Crystal & Space group & Functional & Remark & Enthalpy of mixing ΔH_mix from the P3m1 end members Al2Se3 and Al2S3 [meV/atom] \\
\hline
Al4Se3S3 & No. 8 & LDA & doubtful: it includes the strain energy of another functional's geometry & 10.88 \\
Al4SeS5 & No. 8 & r2SCAN+D4 & doubtful: it includes the strain energy of another functional's geometry & 1.166 \\